crystal & space group & case & functional & result \\
\hline
WO$_{2}$F$_{2}$ & Cmcm & atomically thin sheet, 1 layer & rev-vdW-DF2 & nearest-neighbor distance averaged over all atoms 1.822 angstrom; distance between the outermost atomic planes 3.687 angstrom; lattice parameter a 5.470 angstrom; b-axis length 5.479 angstrom \\
InGaNAs & - & (11-20) thin film, about 7 Å thick (on the ordered crystal's own axes), with P for the outermost As & PBEsol & nearest-neighbor distance averaged over all atoms 2.147 angstrom; distance between the outermost atomic planes 6.589 angstrom; distance from a substituted site to the nearest host atom in the film 2.497 angstrom \\
(001)-oriented orthorhombic PtSi surface & Pnma & 12.0 Å film & PBE & nearest-neighbor distance averaged over all atoms 2.420 angstrom; vertical distance between the film's topmost and bottommost nuclei 11.02 angstrom; closest atom–atom distance 2.379 angstrom \\
(11-20)-oriented AlNbN$_{2}$ surface & R-3m & 4.3 Å film & LDA & nearest-neighbor distance averaged over all atoms 2.028 angstrom; vertical distance between the film's topmost and bottommost nuclei 2.836 angstrom; closest atom–atom distance 1.961 angstrom \\